Formula & Symmetry & Functional & Remark & Highest Γ-point phonon frequency [cm-1] \\
\hline
Al₆N₅As & No. 157 & r2SCAN & without LO-TO splitting & 725 \\